We ran DFT-PBEsol on V3Ag4 [P6/mmm] and found that its lowest zone-centre optic mode frequency (negative when imaginary) is 90.89 cm-1, its ρab (phonon-limited, 300 K) is 37.06 μΩ·cm, its phonon-induced electrical resistivity in the c direction at 300 K is 58.99 μΩ·cm, its electron-phonon interaction constant lambda is 0.797 and its electronic mean free path at T = 300 K is 4.025 nm.
We ran DFT-r2SCAN on KScSTe [R3m] and found that its ⟨ε∞⟩ is 6.578 and its zero-frequency electronic refractive index (directional average) is 2.565.
We ran HISS on ZrMoAl6 [P4/mmm] and found that its calculated energy gap is 0.00 eV.
When Cs2SrCaH6 [Fm-3m] is calculated with DFT-r2SCAN, the electron effective mass is 0.46 m_e.
We ran EAM (force field) on MoCo3 [Pm-3m] and found that its lowest zone-centre optic mode frequency (negative when imaginary) is 173.9 cm-1.
When Na2GeN2 [I4/mmm] (-1.5% (100) biaxial strain) is calculated with SOGGA, the strain energy is 2.961 meV per atom and the average in-plane stress (tensile positive) is -1.909 GPa.
We ran DFT-PBEsol on BaMn2Bi2 [P-3m1] (remark: not the ground state) and found that its net spin moment is 1.79 Bohr magnetons per atom.
When CsH2I [Pmmn] is calculated with DFT-r2SCAN, the lowest zone-centre optic mode frequency (negative when imaginary) is -177.9 cm-1, the ⟨ε∞⟩ is 2.647 and the zero-frequency electronic refractive index (directional average) is 1.627.